Compound, Space group, System, Functional, Remark, Result
zinc-blende indium monoarsenide, F-43m, "manganese on the indium site, charge -1, 5 unpaired electrons, no free-carrier scattering, 1e20 defects/cm³", PBEsol (partly with r²SCAN force constants) + T-matrix and Boltzmann transport, the same calculation in r2SCAN missed its lab check on dopants that give free carriers; the defect's scattering is probably a little low; leaves out scattering by the defect's spin or reorientation; the change in the bonds probably reaches beyond the atoms calculated; the host's gap nearly or wholly closes in this functional, "avg. phonon-defect scattering rate (ΔIFC only, f = 0.5 THz) 0.078 ns⁻¹; avg. phonon-defect scattering rate (ΔIFC only, f = 1 THz) 3.2 ns⁻¹; avg. phonon-defect scattering rate (ΔIFC only, f = 1.5 THz) 31 ns⁻¹; avg. phonon-defect scattering rate (ΔIFC only, f = 2 THz) 21 ns⁻¹"
cubic diamond (carbon), -, "substitutional boron atom neighboring a substitutional magnesium atom, charge +1, spin 1, about C3v symmetry, nucleus: B with 3 C at 1.53 Å and 1 Mg at 1.87 Å, part of the defect, 3.26 Å from the atom with the most spin", PBEsol on HSE06 geometries, -, isotropic ¹¹B hyperfine coupling constant -3.76 MHz; dipolar hyperfine coupling T of ¹¹B (A∥ = a_iso + 2T) 0.09 MHz; ¹¹B quadrupolar coupling constant CQ 4.45 MHz; site spin magnetisation (Voronoi-cell integration) 0.001 electrons
NbF5 on NbSi2(10-12) with Si termination and an Nb precoverage of 16.9 per nm², -, 1.53 nm² cell, RPBE//rev-vdW-DF2, the same calculation in rev-vdW-DF2 missed its lab check on clean surfaces; the surface itself rearranges; an adsorbed state may be short-lived; it may split as it lands; the layer has a lower arrangement that the search missed; the layer is metastable, Ead (negative = bound) -3.73 eV
"amorphous mixed oxide of indium, gallium and zinc in the atomic proportions 1:2:1", -, "Ga atom (neighbours O at 1.84, 1.85 and 1.87 Å; nearest metal Zn at 2.69 Å; 1.87 Å from the defect) with the most spin in its sphere at an O vacancy holding one H (charge 0; as H on metal; the missing O was bonded to 2 Ga and 1 Zn; nearest metals Zn at 1.7 Å, Ga at 1.9 Å, Ga at 1.9 Å, Ga at 3.1 Å and Zn at 3.3 Å)", r2SCAN meta-GGA, a learned potential made the glass; it may ionize in a larger cell; this form is never the stable one in HSE06, s-projected atomic spin population (PAW sphere) 0.106 electrons; α minus β p-electron population in the atom's PAW sphere 0.089 electrons; local d spin magnetization in the PAW sphere 0.007 electrons
Al4Sb3As, P-43m, "nitrogen in an interstitial position, an ordered alloy", r²SCAN+rVV10, the spin is unsure; a lower state may be missing, unpaired-spin count for q = +1 0.0; unpaired-spin count for q = 0 1; unpaired-spin count for q = -1 0.0; unpaired-spin count for q = -3 0.0; N local moment for q = 0 (PAW sphere) 0.04 μB
reaction CH4* → CH3* + H* on Ru/Si-terminated CsCl-type RuSi(110) precovered with 8.2 CH3 per nm², -, 0.97 nm² cell, harmonic transition-state theory on optB88-vdW//rev-vdW-DF2, "the same calculation in rev-vdW-DF2 missed its lab check on clean surfaces' barriers; the surface itself rearranges; the layer rearranges into a higher form than its reference, and a lower one may exist; the barrier may be too high, as the path starts above the reactants' lowest state", log10 of the backward rate constant in site⁻¹ s⁻¹ at 300 °C and unit coverages 8.2
Ru(0001) covered by a quarter monolayer of hcp-hollow O in a (2×2) structure, -, "band of the torsion of CH3 bonded to N (4 modes per cell) at the reacting site after the step Ti(NMe2)4 → Ti(NMe2)3* + NMe2*, 1.0 nm² cell", rev-vdW-DF2, not checked against measurements; the product may have lower forms, surface-normal component of the infrared intensity per cell 11 km/mol
hexagonal cadmium(II) selenide, -, bismuth on the selenium site, DD-RSH-CAM, -, "minimum Bi–Se interatomic distance in charge state +5 2.72 Å; Bi off-site displacement, q = +5 3.10 Å; minimum Bi–Se interatomic distance in charge state +3 2.75 Å; Bi off-site displacement, q = +3 2.35 Å; minimum Bi–Cd interatomic distance in charge state +1 2.87 Å; Bi off-site displacement, q = +1 0.07 Å"
amorphous In-Ga-Zn oxide (In:Ga:Zn = 4:2:3), -, "O atom (bonded to 1 In and 2 Zn; to 2 In and 2 Zn without the defect; 2.71 Å from the defect) at an O vacancy with one H 3.5 Å away (charge -1; as H on metal; the missing O was bonded to 3 In and 1 Zn; the metals nearest to the vacant site are In at 1.9 Å, In at 2.2 Å, In at 2.2 Å, In at 2.4 Å and Zn at 2.9 Å)", LAK on r²SCAN geometries, "such values missed their lab check; a learned potential made the glass; it may ionize in a larger cell; metals trap two of the electrons, and in HSE06 such forms are almost never as stable as charge +1", C_Q (e²qQ/h) of ¹⁷O 3.59 MHz
beta-Si3N4 (0001) (clean surface), -, "C atom (bonded to 3 H and N; one of 4 alike) of intact adsorbed SiMe2(NMe2)2, coverage 0.67 per nm²", PBEsol ΔSCF on r²SCAN+rVV10 geometries, "its lab check passed, but had no case like this; the surface is metastable, as it has a lower form; at best metastable, as a reacted form is lower", "EB(C 1s) (adsorbate-free surface E_vac = 0, calibrated to one experimental line) 291.18 eV"
Zn2SnO4 (P4122) doped with 1.5×10^21 cm^-3 Zr on Zn sites (6.25% substitution), -, "periodic array of neutral dopants, site beside 6 O, at the undoped r2SCAN lattice, site symmetry 2, no spin-orbit coupling", LAK on r²SCAN geometries, "not checked against measurements; another form is close in energy, and other methods may prefer it", Fermi level relative to the conduction band minimum of the undoped host at the same electron concentration with a jellium background 1.916 eV
amorphous indium-gallium oxide (3:1 In:Ga), -, "In atom (bonded to 4 O; 3.67 Å from the defect) at an O vacancy (charge 0; the missing O was bonded to 3 In and 1 Ga; nearest metals In at 1.7 Å, In at 2.0 Å, Ga at 2.4 Å, In at 2.7 Å and In at 3.6 Å)", r2SCAN meta-GGA, not checked against measurements; a learned potential made the glass; with the core hole its sign may differ, In 1s BE shift (initial state only) vs. mean In BE of the defect-free film 0.25 eV; initial-state In 1s core-level binding energy shift relative to the same atom in the defect-free structure 0.00 eV
(101) surface of α-cristobalite SiO2 with 4.9 Q³ silanols per nm², -, "reaction O-Zr(C5H5)(NMe2)2* + O → O-Zr(C5H5)(NMe2)(NMeCH2)* + OH (hydrogen abstraction by a radical; following O-H* + ZrCp(NMe2)3 → O-Zr(C5H5)(NMe2)2* + HNMe2; the grafted Zr is bonded to one O of the surface), 1.63 nm² cell", r²SCAN+rVV10, -, "shift in the cell's dipole toward the vacuum after the step and purge of any gaseous product, referenced to the pre-step surface -0.03 e Å"
the reaction SiH3N(CH3)2* → N(CH3)2* + SiH3* on Si-terminated TaSi2(10-12) precovered with 7.9 Br per nm², -, 1.53 nm² cell, r²SCAN+rVV10//rev-vdW-DF2, "the same calculation in rev-vdW-DF2 missed its lab check on clean surfaces' barriers; the layer has a lower arrangement that the search missed; the saddle has no imaginary mode on a rigid slab; the surface itself rearranges; the layer rearranges into a higher form than its reference, and a lower one may exist; may include a further rebuilding of the surface; a lower path, on which other bonds change too, may exist", "apparent activation barrier, referenced to the gas-phase reactant 3.25 eV"
"rearranged form of amorphous HfO2 with F, then modified (O replaced by 2 F: 5.0 per nm²)", -, "recoil ejection of HfF5 from the surface, kick along the outward normal to the group HfF5 as a whole with ligands that it shared with its neighbours, which has 2 Hf-F and 4 F-Hf bonds to the surface and whose Hf lies 1.82 Å below the highest atom, 1.19 nm² cell at 0 K", PBEsol on r²SCAN geometries, not checked against measurements; a learned potential made the glass, neutral HfF5 removal energy at frozen geometry 13.46 eV
gaseous BH3(NCMe), -, name: (acetonitrile)trihydridoboron, binary-encounter-Bethe (BEB) theory on G0W0 levels//ωB97X-D3(BJ), this method missed its lab check, maximum total electron-impact ionization cross section 9.78 Å²
MgZn3Se4, P-43m, "bismuth on the magnesium site, an ordered alloy", DD-RSH-CAM, a lower state may be missing, emission linewidth at 300 K for hole capture by the 0 charge state 0.49 eV
"In2O3 (cubic, Ia-3) with 4.17% S occupancy of the O sublattice (1.9×10²¹ cm⁻³)", -, "periodic array of neutral dopants, at the undoped r2SCAN lattice, no spin-orbit coupling", LAK on r²SCAN geometries, not checked against measurements, "conduction band velocity normalized to the undoped band's at the level one electron per dopant would reach (corrected for the dopant array's band folding) 0.99; Bloch spectral weight of the unfolded CB where EF would lie if each dopant donated one electron 95 %; proportion of conduction-band wavefunction weight on S sites at EF assuming one electron per dopant 2.5 %; projected weight of the undoped conduction band on the atom to be replaced, at the level one electron per dopant would reach 1.9 %"
α-Ga2O3 (R-3c) doped with Al on 3.12% of the Ga sites (1.3×10²¹ cm⁻³), -, "periodic array of neutral dopants, at the undoped r2SCAN lattice, no spin-orbit coupling", HSE06 on r²SCAN geometries, not checked against measurements, "conduction band velocity normalized to the undoped band's at the level one electron per dopant would reach (corrected for the dopant array's band folding) 0.99; Bloch spectral weight of the unfolded CB where EF would lie if each dopant donated one electron 99 %; proportion of conduction-band wavefunction weight on Al sites at EF assuming one electron per dopant 0.4 %; projected weight of the undoped conduction band on the atom to be replaced, at the level one electron per dopant would reach 1.6 %"
excess chlorine atom in a-Ru70Ta30, -, "in one cell, at the most stable site, with nearby atoms Ru 2.34, Ru 2.38, Ta 2.46, Ta 2.49, Ru 2.84 Å away, without zero-point energy", PBEsol on rescaled r²SCAN geometries, not checked against measurements; a learned potential made the glass, incorporation energy per atom at the most stable site (Cl2 gas reference) 0.43 eV
ruthenium monoaluminide, Pm-3m, "random substitution of aluminum by hafnium, 11.8 per 100 lattice sites, or 24% of the Al sites", DFT (PBEsol), -, shortest Hf–Hf distance 3.06 Å; minimum interatomic distance r_min for Hf-Al pairs 2.92 Å; minimum interatomic distance r_min for Hf-Ru pairs 2.58 Å; shortest Al–Al distance 2.92 Å; minimum interatomic distance r_min for Al-Ru pairs 2.54 Å; shortest Ru–Ru distance 2.83 Å
wurtzite GaN with In on 8.33% of the cation sites, -, "(0001) film at -1% biaxial strain, one quasi-random Ga44In4N48 cell, uniform polarization reversal through the layered hexagonal structure", HSE06 on r²SCAN+rVV10 geometries, -, calculated electronic band gap (at the transition state) 3.19 eV
diffusion of the pair of substitutional Al and a vacancy on Ti sites along the Σ5 (001) twist grain boundary in rock-salt TiN, -, -, RPBE, not checked against measurements, E_segr vs the same defect in bulk TiN (<0 = bound) -1.14 eV
shorted metal-ferroelectric-metal structure of Pca2_1 ZrO2(001) with Ti-terminated TiN(111) as top and bottom electrodes, -, "8 cation planes thick, rock-salt TiN strained to fit the film, abrupt single-domain model, polarization counted from cubic fluorite, with 1/2 O removed for each outermost cation at its top interface, polarized away from the top interface", r²SCAN+rVV10, not checked against measurements, out-of-plane E-field in the film (negative if depolarizing) -1.3 MV/cm